DFT results

Au₂Li₇N₃ [R-3m]
functional: r²SCAN
average volume per atom: 11.7 A^3/atom